Calculated properties

compound; case; functional; remark; result
CoSi2 growth on the Si-terminated CoSi2(111) surface by thermal ALD with sequential pulses of the TMEDA adduct of CoCl2 and then SiH3CH3; doses: 10 Pa for 2 s then 100 Pa for 10 s, with 5 s purges, tmeda: tetramethylethylenediamine; a mean-field microkinetic model on optB88-vdW//rev-vdW-DF2 (worse than guessing on published processes); "this model missed its lab check; growth from the precursor alone may be false; the precursor already loosens a ligand as it lands; the model has no sink for the precursor's carbon, so any that stays limits growth; some by-products' volatility is assumed; saturation is unsure, as dense layers rebuild the surface; self-limited growth; the amount may depend on the film's assumed reach"; net Co atom uptake per ALD cycle at 400 °C 22 atoms/nm²
two-step (AB) thermal ALD of Co on single-crystal Co(0001), A = Co(CH2CHCH2)(CO)3, B = (CH3)2NNH2; doses: 10 Pa for 2 s then 100 Pa for 10 s, with 5 s purges; a mean-field microkinetic model on rev-vdW-DF2 (worse than guessing on published processes); "this model missed its lab check; may miss an oxide, with no Hubbard U; the model has no sink for the precursor's carbon, so any that stays limits growth; saturation is unsure, as dense layers rebuild the surface; no growth of Co, with solid C favoured; that may be false, as this functional puts deposition too far uphill"; "net Co atom uptake per ALD cycle at 100 °C 0.00 atoms/nm²; net Co atom uptake per ALD cycle at 200 °C 0.00 atoms/nm²; net Co atom uptake per ALD cycle at 300 °C 0.00 atoms/nm²; net Co atom uptake per ALD cycle at 400 °C 0.00 atoms/nm²"